Computed values

Compound  Space group  Case  Functional  δ<sub>IS</sub> (Eu, rel. to EuF<sub>3</sub>) [mm/s]
CsEu<sub>2</sub>F<sub>7</sub>  C2/m  Mössbauer hyperfine parameters of 151Eu  r²SCAN  2.1
Ra2EuBiO6  C2/m  151Eu Mössbauer spectrum  r²SCAN  2.5